When the reaction Ge-O + HF → Ge-F + H-O of one molecule with one Ge-O bond in GeO2 (amorphous) (at one 1.76 Å bond picked as typical, with the attacked Ge bonded to O at 1.74, O at 1.76, O at 1.76 and O at 1.77 Å, and the leaving O to 2 Ge at an angle of 126° to the bond, with the molecule beside it, before it reacts) is calculated with r2SCAN+rVV10 (remark: a learned potential made the glass), the distance from the attacked Ge to the leaving O is 1.76 Å, the distance from the attacked Ge to the molecule's F is 3.82 Å, the distance from the molecule's F to the transferred H is 0.95 Å and the distance from the leaving O to the transferred H is 2.89 Å. When the NbCl5···CH3 pre-reaction complex for gas-phase abstraction leading to NbCl4 + CH3Cl (in the doublet electronic state) is calculated with PBE0-D3(BJ)//ωB97X-D3(BJ) (remark: not checked against measurements), the enthalpy at 298 K relative to the separated reactants is -21.7 kJ/mol. We ran transition-state theory on rev-vdW-DF2//r2SCAN+rVV10 on the reaction Ru(EtCp)2 → Ru(EtCp)* + EtCp* (Ru(EtCp)2 = bis(ethylcyclopentadienyl)ruthenium) at a full inhibitor layer of butylphosphonic acid (bound by BuPO3H2 → PC4H10O3* + ½ H2; 5.4 per nm²) on bare Cu(111) (1.48 nm² cell, gas at 10 Pa) (remark: not checked against measurements; a surface atom is drawn up, over an unknown barrier; from a constrained structure, not a true saddle; with estimated vibrations) and found that its log10 of the rate constant of the reaction from the adsorbed state in s⁻¹ (250 °C) is -28.5. When Cr on Zr's site in monoclinic ZrO2 (P21/c) (net spin 2 μB at charge 0 and 3 μB at charge -1) is calculated with HSE06 (remark: such values missed their lab check), the emission width at 0 K (electron capture at charge 0) is 0.65 eV. We ran ωB97M-V without VV10//ωB97X-D3(BJ) on gaseous RhI (name: rhodium monoiodide) and found that its dipole moment is 5.28 D. When the reaction Ru(Me-amd)2(CO)* → Ru(Me-amd)2* + CO* on Ru(0001) (Me-amd: N,N'-dimethylacetamidinate) is calculated with harmonic transition-state theory on optB88-vdW//rev-vdW-DF2 (remark: the same calculation in rev-vdW-DF2 missed its lab check on barriers; an earlier saddle may be higher), the log10 of the forward rate constant in s⁻¹ (200 °C) is 11.3, the log10 of the forward rate constant in s⁻¹ (300 °C) is 11.9, the log10 of the forward rate constant in s⁻¹ (400 °C) is 12.3 and the log10 of the backward rate constant in s⁻¹ (300 °C, per site at unit coverages) is 9.9. When a metal with a share of the trapped electrons at interstitial H (charge -1; with two electrons trapped on metals) in a-InGaZnO4 is calculated with r2SCAN ΔSCF (remark: not checked against measurements; a learned potential made the glass; without the cell's charged background, about 0.2 eV higher per unit of positive charge; some sites may ionize in a larger cell; some sites aren't minima in HSE06; most sites include a lasting rearrangement of the glass; most sites are probably less stable than at charge +1), the core-level In 3d binding-energy shift (relative to its element's mean in the defect-free film, mean over 67 sites where that is In) is -0.46 eV, the core-level In 3d binding-energy shift (relative to its element's mean in the defect-free film, lowest of 67 sites where that is In) is -1.15 eV, the core-level In 3d binding-energy shift (relative to its element's mean in the defect-free film, highest of 67 sites where that is In) is 0.35 eV, the core-level In 3d binding-energy shift (relative to its element's mean in the defect-free film, mean over the 3 sites where it's bonded to 2 O) is -0.43 eV, the core-level In 3d binding-energy shift (relative to its element's mean in the defect-free film, mean over the 18 sites where it's bonded to 3 O) is -0.34 eV and the core-level In 3d binding-energy shift (relative to its element's mean in the defect-free film, mean over the 32 sites where it's bonded to 4 O) is -0.52 eV. We ran LAK on r2SCAN geometries on a Zn atom (bonded to 4 O; 3.92 Å from the defect) at interstitial H (charge -1; as a hydroxyl; nearest metals Zn at 2.3 Å, Zn at 2.4 Å, In at 2.5 Å, Zn at 2.8 Å and Zn at 3.1 Å) in a-In–Ga–Zn–O with cation ratio In:Ga:Zn = 1:1:2 (remark: such values missed their lab check; a learned potential made the glass; metals trap two of the electrons, and in HSE06 such forms are almost never as stable as charge +1; the sign means little, as η is near 1) and found that its quadrupole coupling C_Q of ⁶⁷Zn is -17.2 MHz.